First-principles data

compound; space group; case; method; smallest-magnitude principal value of the ¹³C hyperfine tensor [MHz]; ¹³C hyperfine tensor eigenvalue with the second-largest absolute value [MHz]; ¹³C hyperfine tensor eigenvalue with the largest absolute value [MHz]; part of the ¹³C hyperfine constant a_iso due to core-electron spin polarization [MHz]
C; Fd3̄m; S–Ge defect pair (S_C–Ge_C), charge -1, spin 1/2, about Cs symmetry, nucleus: C with 4 C at 1.51 to 1.55 Å, 5.3 Å from the atom with the most spin, mean of 2 alike; HSE; 17.9; 18.2; 21.1; -0.68
4H-SiC; P6₃mc; defect pair of vanadium at the Si position and Cl at the C position, 4H polytype, charge -1, spin 3/2, on the hexagonal site of C and the hexagonal site of Si, about Cs symmetry, nucleus: C with 3 Si at 1.83 to 1.84 Å and 1 V at 1.99 Å, 1.99 Å from the atom with the most spin, mean of 3 alike; HSE; -7.56; -8.93; -10.4; 1.57